Task: estimate the r²SCAN+rVV10 result for polar orthorhombic (Pca21) Hf0.5Zr0.5O2 with Mg on 6.25% of the cation sites and compensating vacancies on 3.12% of the O sites (clamped to the polar phase's (001) plane at 0% biaxial strain, in its own lowest orientation, one quasi-random Hf15Zr15Mg2O62 cell).
Answer: mean Bader net atomic charge on magnesium 1.77 e, mean Bader net atomic charge on hafnium 2.72 e, mean Bader net atomic charge on zirconium 2.69 e and mean Bader net atomic charge on oxygen -1.37 e

Q: What does r²SCAN+rVV10 give for the polar Pca2₁ phase of HfO2 with 3.12 cat.% Mg and 3.12 cat.% W (stress-free, one quasi-random Hf30MgWO64 cell)?
A: The mean Bader net atomic charge on magnesium is 1.78 e, the mean Bader net atomic charge on hafnium is 2.73 e, the mean Bader net atomic charge on tungsten is 3.14 e and the mean Bader net atomic charge on oxygen is -1.36 e.